DFT results

- AgTaO3/Ba0.5Sr0.5GeO3 on AgTa0.25Sb0.75O3(001): a dielectric-dependent hybrid with spin–orbit coupling valence band lineup (AgTaO<sub>3</sub> measured from Ba<sub>0.5</sub>Sr<sub>0.5</sub>GeO<sub>3</sub>) 0.269 eV, calculated band gap E<sub>g</sub> of AgTaO<sub>3</sub> 3.288 eV, calculated band gap E<sub>g</sub> of Ba<sub>0.5</sub>Sr<sub>0.5</sub>GeO<sub>3</sub> 1.391 eV
- interstitial H at the Al(001)/Si(001) interface, sheet concentration of 1.69×10¹⁴ atoms/cm²: DFT-HSE06 (remark: an idealized interface; the same calculation in r2SCAN failed its lab check) electron SBH 0.87 eV, p-type Schottky barrier height 0.28 eV
- SrZrO3/PbHfO3 on PbHfO3(001): a dielectric-dependent hybrid with spin–orbit coupling (remark: this method failed a lab check: barrier for electrons) conduction band lineup (PbHfO<sub>3</sub> measured from SrZrO<sub>3</sub>) -1.222 eV
- P-3m1 SiTe<sub>2</sub>(01-11)/I4/mmm BaO<sub>2</sub>(001) interface: r2SCAN+rVV10 with HSE06 band edges (remark: this method failed a lab check: a barrier's change between two metals on one substrate) Schottky barrier to the conduction band 2.87 eV, Schottky barrier to the valence band 0.99 eV
- P4<sub>2</sub>/nmc HgI<sub>2</sub>(001)/Fddd Ag<sub>2</sub>SeO<sub>4</sub>(001) junction: r2SCAN+rVV10 with HSE06 band edges valence band lineup (HgI<sub>2</sub> measured from Ag<sub>2</sub>SeO<sub>4</sub>) 0.07 eV, conduction band lineup (HgI<sub>2</sub> measured from Ag<sub>2</sub>SeO<sub>4</sub>) -0.20 eV
- sulfur occupying Ge or Si lattice sites at the interface of Si<sub>0.75</sub>Ge<sub>0.25</sub> on (001)-oriented silicon, sheet concentration of 1.69×10¹⁴ atoms/cm²: DFT-HSE06 (remark: the alloy is an ordered stand-in) E(impurity at interface) − E(impurity in bulk Si) -0.07 eV, E(solute at interface) − E(solute in bulk Si<sub>0.75</sub>Ge<sub>0.25</sub>) 0.01 eV, dopant energy difference (Si<sub>0.75</sub>Ge<sub>0.25</sub> interior minus Si interior) -0.08 eV
- B on the shared Ge/Si sublattice at the interface of PtSi(110) with Si<sub>0.5</sub>Ge<sub>0.5</sub>(111), sheet concentration of 1.25×10¹⁴ atoms/cm²: DFT-HSE06 (remark: an idealized interface; the same calculation in r2SCAN failed its lab check) E(solute at interface) − E(solute in bulk Si<sub>0.5</sub>Ge<sub>0.5</sub>) -0.66 eV, E(solute at interface) − E(solute in bulk PtSi) -1.02 eV, dopant energy in bulk PtSi relative to bulk Si<sub>0.5</sub>Ge<sub>0.5</sub> 0.36 eV
- Nb(110)/MoSi<sub>2</sub>(001) stack: r2SCAN+rVV10 (remark: this method failed its lab check) work of separation 4.40 J/m², effective work of adhesion min(W<sub>sep</sub>, 2γ_metal) 4.40 J/m², contact angle θ 39 degrees
- YAu on AlN(0001): DFT-r2SCAN specific interfacial energy 1.09 J/m²
- I-42d ZnSnAs<sub>2</sub>(110)/I-42d CuInSe<sub>2</sub>(110) junction: r2SCAN+rVV10 with HSE06 band edges (remark: not checked against measurements) valence band lineup (ZnSnAs<sub>2</sub> measured from CuInSe<sub>2</sub>) 0.37 eV, conduction band lineup (ZnSnAs<sub>2</sub> measured from CuInSe<sub>2</sub>) 0.27 eV
- In<sub>0.0625</sub>Al<sub>0.9375</sub>P–AlAs<sub>0.1875</sub>P<sub>0.8125</sub> heterointerface grown on GaP(001): HSE06 with spin–orbit coupling conduction band lineup (AlAs<sub>0.1875</sub>P<sub>0.8125</sub> measured from In<sub>0.0625</sub>Al<sub>0.9375</sub>P) -0.034 eV, valence band lineup (In<sub>0.0625</sub>Al<sub>0.9375</sub>P measured from AlAs<sub>0.1875</sub>P<sub>0.8125</sub>) -0.087 eV, calculated band gap E<sub>g</sub> of In<sub>0.0625</sub>Al<sub>0.9375</sub>P 2.150 eV, calculated band gap E<sub>g</sub> of AlAs<sub>0.1875</sub>P<sub>0.8125</sub> 2.029 eV
- R3m InGaZnO<sub>4</sub>(11-20) grown on R-3c Al<sub>2</sub>O<sub>3</sub>(01-12): r2SCAN+rVV10 work of separation 1.52 J/m², minimum interfacial distance 1.79 angstrom, interface dipole potential -0.30 eV